Simulation summary

formula  case  theory  remark  log10 of the forward rate constant (s⁻¹) from the ZPE-corrected barrier at 125 °C  log10 of the forward rate constant (s⁻¹) from the ZPE-corrected barrier at 400 °C  log10 of the reverse-reaction rate per second with zero-point vibrational energy correction, 125 °C  log10 of the reverse-reaction rate per second with zero-point vibrational energy correction, 400 °C
regular germanium-germanium bond close to the Ge(001)/nitrided GeO2 interface  1.1 Å into the Ge from interface 2, total charge 0, reaction: among the atoms of Ge-Ge + H2O, a step that breaks Ge-Ge and O-H and forms Ge-H and Ge-H  r²SCAN + transition-state theory with a kT/h prefactor  one path at one site in one model; a more direct path may be much lower; not checked against measurements  -11.3  -1.2  -1.3  4.8
an O vacancy near the interface of HfO2/SiO2 on Si(001)  0.3 Å into the Si from interface 1, the upper (001) face of Si against SiO2, total charge 0, reaction: Si-Si + NH3 → Si-NH2 + H-Si  r²SCAN+rVV10 + transition-state theory with a kT/h prefactor  one path at one site in one model; not checked against measurements  -33.0  -14.0  -3.2  3.6